Computed values

surface reaction CH3OH(ads) → CH3O(ads) + H(ads) on Cp-covered Ru(0001) (1.3 Cp nm⁻²), slab cell with a surface area of 1.59 nm² by RPBE//rev-vdW-DF2 (remark: not checked against measurements) → reaction energy E_rxn, non-interacting separate adsorbates -0.46 eV
amorphous Ga2O3, Ga atom (neighbours O at 1.87, 1.88, 1.93, 1.94 and 2.11 Å; nearest metal Ga at 2.85 Å; 3.89 Å from the defect) at an O vacancy holding one H (charge 0; as H on metal; the missing O was bonded to 3 Ga; nearest metals Ga at 1.6 Å, Ga at 1.8 Å, Ga at 2.3 Å, Ga at 3.3 Å and Ga at 3.7 Å) by HSE06 on r2SCAN geometries (remark: a learned potential made the glass; this form is never the stable one in HSE06) → s-orbital spin population in the atom's PAW sphere 0.002 electrons, p spin population ρ_p inside the atom's PAW sphere 0.002 electrons, net spin of d character in the atom's projector augmented-wave sphere 0.001 electrons
bare monoclinic HfO2(001), surface Hf atom (bonded to 5 O and H, and to Si of the adsorbate; 0.9 Å below the adsorbate-free surface's top heavy atom) beside intact adsorbed SiHMe3, coverage 0.95 per nm² by r2SCAN ΔSCF on r2SCAN+rVV10 geometries (remark: its lab check passed, but had no case like this; the surface is metastable, as it has a lower form; its calibration, in a metal, may not carry over; at best metastable, as a reacted form is lower; less sure for a transition metal in a compound) → Hf 4f7/2 core ionization energy (relative to the vacuum level of the surface with no adsorbate, calibrated using one experimental peak) 22.12 eV
amorphous InGaZnO_x (In/Ga/Zn molar ratio 2/2/1), hydroxyl's H at interstitial H (charge +1) by LAK on r2SCAN geometries (remark: such values missed their lab check, which had only other elements; a learned potential made the glass; some sites include a lasting rearrangement of the glass) → size of the quadrupole coupling C_Q of ²H, mean over the 4 sites where its O is bonded to 3 In 0.217 MHz
Pt solute atom at the [1-10]-axis Σ11 symmetric tilt CSL boundary on the (113) plane of fcc Rh, 1 solute atom per 0.84 nm² by DFT-r2SCAN (remark: not checked against measurements) → ΔE_seg,FS from substitutional bulk Rh, minimum-energy site on either fracture surface, negative if bound -0.34 eV
α-Al2O3 in R-3c, Zr on Al's site, neutral, 1 unpaired electron by DFT-HSE06 → on-site force constant of Zr along the softest direction 23.7 eV/Å², on-site force constant of Zr along the intermediate principal axis 31.1 eV/Å², largest eigenvalue of the on-site force-constant matrix of Zr 33.8 eV/Å²
amorphous oxide of In and Zn in the atomic ratio 2:1, O atom (neighbours In at 2.14 Å (which has 6 O), In at 2.14 Å (6 O), In at 2.16 Å (6 O), In at 2.26 Å (6 O)), non-defective cell, melt-quench realization 8, spectrum broadened by 1 eV, photon energies calibrated using the experimental ZnO peak by r2SCAN with half a core hole (remark: not checked against measurements; a learned potential made the glass) → O K-edge absorption cross section at the 1st of 2 peaks 0.98 Mb, σ_abs at O K-edge peak 2 of 2 1.21 Mb
wurtzite GaN in P63mc, Fe on Ga's site next to Ge on Ga's site, charge 0, spin 2, about C1 symmetry, nucleus: Ge with 4 N at 1.83 to 1.89 Å, part of the defect, 3.22 Å from the atom with the most spin by DD-PBE0 on HSE06 geometries → C_Q(⁷³Ge) 18.4 MHz, Voronoi spin population of the atom 0.005 electrons
amorphous oxide of In and Zn in the atomic ratio 1:5, O atom (bonded to 4 Zn; 3.86 Å from the defect) at an O vacancy holding two H (charge +2; as one H on metal and a hydroxyl; the missing O was bonded to 4 Zn; nearest metals Zn at 1.7 Å, Zn at 2.0 Å, Zn at 2.2 Å, Zn at 2.6 Å and In at 3.1 Å) by LAK on r2SCAN geometries (remark: such values missed their lab check; a learned potential made the glass; includes a lasting rearrangement of the glass; the sign means little, as η is near 1) → C_Q(¹⁷O) -2.01 MHz
diamond-cubic Ge in Fd-3m, Ga on Ge's site next to S on Ge's site, at the measured lattice, charge 0, spin 1/2, about C3v symmetry, nucleus: Ge with 3 Ge at 2.45 to 2.46 Å and 1 S at 2.48 Å, with the most spin, mean of 3 alike by r2SCAN on HSE06 geometries (remark: the cell is far too small for this state; sensitive to the k-mesh) → Voronoi spin population of the atom 0.110 electrons
amorphous SiO2 surface carrying 4.1 × 10¹⁴ OH/cm², band of the Si-O stretch of OH bonded to Si (mixed with the motion of the slab's own bonds; 4 modes per cell) at the reacting site before the step O-H* + SiMe3(OMe) → O-SiMe2(OMe)* + CH4, 1.5 nm² per periodic cell by r2SCAN+rVV10 (remark: such values missed their lab check in r2SCAN+rVV10; one small patch, and a learned potential made the glass) → harmonic wave number of the lowest-energy mode in the band 947 1/cm, highest harmonic frequency in the band 987 1/cm, harmonic vibrational frequency for an electric field normal to the surface 978 1/cm, harmonic vibrational wavenumber for polarisation in the surface plane 969 1/cm
hydroxylated wurtzite ZnO(0001), with 5.6 bridging OH per nm², N atom (in C6H16NSi; bonded to 2 C and Si) of reacted SiH3(NiPr2) (split into C6H16NSi (on O) and H (on Zn)), coverage 0.92 per nm² by PBEsol ΔSCF on r2SCAN+rVV10 geometries (remark: its lab check passed, but had no case like this; the slab has an unscreened polarization field; the slab's own field lowers the top's lines by roughly 0.2 eV against the substrate's; other products may be lower) → N 1s core ionization energy (relative to the vacuum level of the surface with no adsorbate, calibrated using one experimental peak) 401.74 eV
product complex of the gas-phase ligand exchange MoH2Cp2 + SiCl4 → MoHCp2Cl + SiHCl3, 2S+1 = 1 by PBE0-D3(BJ)//ωB97X-D3(BJ) (remark: not checked against measurements) → 298 K enthalpy referenced to the isolated reactants 3.9 kJ mol⁻¹
reaction H2* → 2 H* on Ru/Si-terminated CsCl-type RuSi(110) precovered with 14.4 Si per nm², slab cell with a surface area of 0.97 nm² by r2SCAN+rVV10//rev-vdW-DF2 (remark: the same calculation in rev-vdW-DF2 missed its lab check on clean surfaces' barriers; the surface itself rearranges) → E_a,rev (from separately adsorbed products) 1.23 eV
CoCp2 adsorbed on Si(100)-(2×1), with one NH2 and one H on each dimer, and every NH2 on the same side of the row, molecular adsorption, coverage 0.85 nm⁻² by r2SCAN+rVV10 (remark: not checked against measurements) → E_ads (negative for stable adsorption) -0.64 eV
O vacancy next to 2 substitutional N on 2 neighboring O sites, near the interface of amorphous Al2O3 on amorphous InGa3Zn2O8, depth in a-Al2O3 = 0.7 Å, relative to interface 1 by DFT-HSE06 (remark: one site in one model; the defect moves or rebonds away from this site; a broken-symmetry spin state) → net magnetic moment (spin only) in charge state +5 1 Bohr magnetons, Hirshfeld spin moment of the N atom carrying the most spin, charge state +5 0.91 Bohr magnetons
amorphous oxide of In and Zn in the atomic ratio 1:1, O atom (bonded to 2 In and 2 Zn at 2.00 to 2.21 Å), pristine structure from quench run 5 by LAK on r2SCAN geometries (remark: such values missed their lab check; a learned potential made the glass) → C_Q(¹⁷O) 1.18 MHz
rock-salt PbSe in Fm-3m, interstitial F by DD-RSH-CAM + a hydrogenic model with r2SCAN's band mass (remark: a lower state may be missing; spin-orbit coupling matters here, and is left out; this method missed its lab check) → (0/-) thermodynamic transition level above the valence band edge 0.00 eV, (0/-) thermodynamic transition level below the conduction band edge 0.54 eV
SnO2 glass, one He atom, lowest-energy solute site in one amorphous cell, centred 1.52 Å from the nearest atom of the solute-free host, minimum solute–host separation r(He–O) = 2.33 Å by r2SCAN+rVV10 (remark: not checked against measurements; a learned potential made the glass; bonds of the glass change) → solution energy (relative to the free gas, negative if bound) 0.35 eV, change in zero-point energy on dissolution 0.06 eV
bare (110)-oriented Mo, band of the C-O stretch of O bonded to C and two Mo (the lower in wavenumber of 2 such; one mode per cell) at the reacting site after the step W(CO)6 → W(CO)5* + CO*, 1.1 nm² per periodic cell by DFT-PBEsol (remark: not checked against measurements; the product may have lower forms) → IR band intensity per simulation cell (electric field along the surface normal) 0.9 km/mol
amorphous InGaZnO_x (In/Ga/Zn molar ratio 2/3/1), hydroxyl's H at an O vacancy holding two H (charge +2) by LAK on r2SCAN geometries (remark: such values missed their lab check, which had only other elements; a learned potential made the glass; some sites include a lasting rearrangement of the glass) → arithmetic mean of the ²H C_Q magnitudes at 8 sites 0.263 MHz, smallest absolute ²H quadrupole coupling constant C_Q among 8 sites 0.214 MHz, max abs(C_Q) for ²H over 8 sites 0.290 MHz, 1σ width of the distribution of ²H quadrupolar coupling (C_Q) magnitudes over 8 sites 0.027 MHz
gaseous Al(allyl)3, name: tris(allyl)aluminium by binary-encounter-Bethe (BEB) theory on G0W0 levels//ωB97X-D3(BJ) (remark: this method missed its lab check) → maximum total electron-impact ionization cross section 28.1 Å²
reaction of SiH3N(CH3)2 with CH3CH2OH to form SiH3OCH2CH3 and HN(CH3)2 in the gas phase by r2SCAN-D4//ωB97X-D3(BJ) → molar reaction enthalpy Δ_rH at T = 298 K -43.4 kJ mol⁻¹
gas-phase dissociation GaCl(NEt2) → GaCl + NEt2 by CCSD(T)//ωB97X-D3(BJ) (remark: not checked against measurements) → energy required to break the bond at T = 0 K 0.90 eV
substitutional Fe on the Mo site next to Te vacancy in freestanding 2H-MoTe2 monolayer by DFT-HSE06 (remark: such values missed their lab check) → (+/0) thermodynamic transition level above the valence band edge 0.21 eV, (+/0) thermodynamic transition level below the conduction band edge 1.36 eV, (+1/0) charge transition level relative to the vacuum level -5.00 eV, (0/-) thermodynamic transition level above the valence band edge 0.76 eV, (0/-) thermodynamic transition level below the conduction band edge 0.81 eV, (0/-1) charge transition level relative to the vacuum level -4.46 eV
uncovered, distorted (100) face of TaN in its cubic phase, surface Ta atom (bonded to 4 N, and to N of the adsorbate; 0.5 Å below the adsorbate-free surface's top heavy atom) beside intact adsorbed W(NtBu)2(NMe2)2, at a coverage of 0.65/nm² by PBEsol ΔSCF on r2SCAN+rVV10 geometries (remark: its lab check passed, but had no case like this; the thin slab distorts; the surface is metastable, as it has a lower form; the slab is probably too thin, so it may be 0.4 eV off; at best metastable, as a reacted form is lower; a bond of the surface opens) → tantalum 4f7/2 core-electron binding energy shift (ΔCEBE) from the same level in the substrate -0.60 eV
bare Al(111), band of the umbrella of CH3 bonded to N (one mode per cell) at the reacting site before the step SiMe3* → SiMe2* + Me* (earlier: SiMe3(NMe2) dissociates at its bond to NMe2), 1.1 nm² cell by DFT-PBEsol (remark: not checked against measurements) → IR band intensity per simulation cell (electric field along the surface normal) 0.0 km/mol
4H-SiC(0001) with an overlayer of Al2O3, O vacancy (charge +2; 2.1 Å into the amorphous Al2O3 from the interface at the C face (000-1) of 4H-SiC; nearest its centre are Al at 1.7 Å, O at 1.9 Å and Al at 2.0 Å) in a stack by PBEsol on HSE06 geometries (remark: atoms' shifts narrowly missed their lab check; one small model of the interface; includes a wider rearrangement of the stack) → defect-induced Al 2p BE shift in the initial-state approximation (one atom, 3.2 Å from the defect center) 0.61 eV, defect-induced O 1s core-level binding energy shift (initial-state approximation, single atom at 3.4 Å from the defect centre, lower-valued of 2 groups there) 0.08 eV, defect-induced initial-state O 1s binding-energy shift for one atom 3.4 Å from the defect center (higher-valued of 2 site types at that distance) 0.48 eV, defect-induced O 1s BE shift in the initial-state approximation (one atom, 3.5 Å from the defect center) 0.43 eV, defect-induced Al 2p BE shift in the initial-state approximation (one atom, 3.5 Å from the defect center) 1.33 eV
diamond (C), interstitial magnesium, q = -2, no scattering by free electrons or holes by HSE06 (partly with r2SCAN force constants) + T-matrix and Boltzmann transport (remark: the same calculation in r2SCAN missed its lab check on dopants that give free carriers; rough, as it's largely extrapolated to long waves; from a small supercell, whose images affect the defect strongly) → lattice thermal conductivity κ_L (300 K, 1e21 defects/cm³) 174 W/(m·K)
amorphous oxide of Ga and Zn in the atomic ratio 1:5, O atom (bonded to 1 Ga and 3 Zn at 1.86 to 2.16 Å), pristine structure from quench run 3 by r2SCAN with semicore states (remark: such values missed their lab check; a learned potential made the glass) → C_Q(¹⁷O) -3.42 MHz
antimonselite (Sb2Se3), aluminum-on-antimony substitution, Wyckoff position 4c, coordinated by 5 Se at an average distance of 2.84 Å by r2SCAN+rVV10 → nearest-neighbor Al-Se distance (charge state 0) 2.38 Å, off-center displacement of Al (charge state 0) 0.62 Å
Si–O bond-breaking reaction of H3PO4 with the hafnium silicate cluster Si(OH)3-OHf(OH)3 in water, with 3 extra explicit water molecules and 1 M etchant, via an associative route by r2SCAN-D4/SMD//B3LYP-D4 (remark: this method missed its lab check; includes the metal's uptake of water; the metal may hold too few waters; forms with a further bridge, which can be much lower, were left out) → ΔG(TS4) vs. separated reactants (Si–O cleavage, 25 °C) 0.9 kJ mol⁻¹